{"formula": "27R-SiC", "case": "ε_[1-100] = +3%, uniaxial", "xc": "HSE06", "calculated electronic band gap [eV]": 2.69, "lab value": "unstrained SiC (α (mainly 6H), P63mc): band gap = 2.86 eV (298 K)"}
{"formula": "Pt2ZnAl", "sg": "P4/mmm", "xc": "HSE06", "calculated electronic band gap [eV]": 0.00}
{"formula": "Bi2TaNbO8", "sg": "C2", "xc": "SG4", "calculated electronic band gap [eV]": 2.71}
{"formula": "NaK2Cl3", "sg": "I4/mmm", "xc": "LDA", "calculated electronic band gap [eV]": 5.02}
{"formula": "Ge2Sc2S2Te3", "sg": "R3m", "xc": "HISS+SOC", "calculated electronic band gap [eV]": 0.98}
{"formula": "Ag2GeS2Te", "sg": "Cmc21", "xc": "HISS", "calculated electronic band gap [eV]": 1.98}
{"formula": "AgAu2TeSe3I", "sg": "Cm", "case": "at the lattice parameters of AgAu2TeSe3Br", "xc": "TPSSh", "calculated electronic band gap [eV]": 1.30}
{"formula": "Na2MgC2O6", "sg": "R-3m", "xc": "PBEsol0", "calculated electronic band gap [eV]": 6.20}
{"formula": "Ba2ZnMoO6", "sg": "Fm-3m", "xc": "PBEsol", "calculated electronic band gap [eV]": 2.20}
{"formula": "Sr2AuBi", "sg": "Fm-3m", "case": "at the lattice parameters of Sr2AuSb", "xc": "HSE06", "calculated electronic band gap [eV]": 0.62}
{"formula": "YAl3C3", "sg": "P63/mmc", "case": "at the lattice parameters of ScAl3C3", "xc": "r2SCAN", "remark": "doubtful: the gap is so narrow that the bands may be crossed or inverted", "calculated electronic band gap [eV]": 0.06}
{"formula": "AlNbO4", "sg": "F-43m", "xc": "AM05", "calculated electronic band gap [eV]": 4.86}